Calculated properties

Formula & Symmetry & Case & Functional & Remark & Formation enthalpy [eV atom⁻¹] & measured \\
\hline
ScNbC2 & P63/mmc & - & r²SCAN & - & -0.7 & - \\
BaMgO2 & Pnma, no. 62 & - & BEEF-vdW & doubtful: it includes the strain energy of another functional's geometry & -2.7 & - \\
TaNb5Mo6 & Immm & - & MACE-MPA-0 (machine-learned potential) & - & -0.1 & - \\
YbGd2In3 & P-3m1, no. 164 & - & PBEsol & - & -0.5 & - \\
HfB & Cmcm, no. 63 & - & PET-OMat-S (machine-learned potential) & - & -0.7 & HfB (phase not stated): formation enthalpy = -47 kcal/mol (298 K) \\
ZrSnS2Se2 & Pmn21 & sheet, 1 layer & PET-OMat-S+D3(BJ) (machine-learned potential) & doubtful & -0.8 & - \\
SnNi2S3 & P-3m1, no. 164 & - & GAM & doubtful: it relaxed to a cell whose proportions differ from the given one's by over 8% & -0.1 & - \\
Mn5Co6Ge & Immm & - & PBEsol & - & -0.1 & - \\